{"compound": "PtGeTe", "space_group": "P213", "method": "r²SCAN+rVV10", "formation energy from the elements [eV per atom]": -0.5}